DFT results

When a C vacancy near the SiO2/4H-SiC(1-100) interface (distance to interface 2: 3.8 Å, within 4H-SiC, site coordination: 4 Si) is calculated with HSE06 (remark: one site in one model; this method missed its lab check), the Fermi contact coupling of 29Si at the atom carrying the most spin, charge state -1 is -365.6 MHz. We ran r²SCAN on HSE06 geometries on Al on Si's site next to interstitial H in HfSiO4 in I41/amd (charge -1, spin 1/2, about C1 symmetry, nucleus: Al with 4 O at 1.73 to 1.75 Å and 1 H at 1.93 Å, part of the defect, 1.93 Å from the atom with the most spin) (remark: this charge is never the stable one; the isotropic part lacks core polarization) and found that its ²⁷Al isotropic hyperfine coupling constant is -25.4 MHz and its ²⁷Al dipolar hyperfine coupling b (A_∥ = a_iso + 2b) is 2.21 MHz. When La at the Zr position in monoclinic ZrO2 in P21/c, monoclinic (spin magnetic moments of 3 and 2 μB in charge states +2 and +1, respectively) is calculated with HISS (remark: the same atoms are lower as another defect; the host itself traps this carrier about as well; this method missed its lab check), the (2+/+) charge transition level above the VBM is 0.85 eV and the (2+/+) charge transition level below the CBM is 5.29 eV. When crystalline AlP (F-43m) containing 6.25 Sn_Al impurities per hundred Al sites (1.5×10²¹ cm⁻³) (periodic neutral impurities, r2SCAN lattice of the undoped host, spin-orbit coupling neglected) is calculated with HSE06 on r²SCAN geometries (remark: this method missed its lab check), the computed band gap change of the undoped host at the same electron concentration in a jellium background is -0.074 eV, the optical effective mass of the undoped host with the same number of electrons added in a jellium background is 0.433 m₀ and the unscreened plasma frequency of the undoped host with the same number of electrons in a jellium background is 2.20 eV.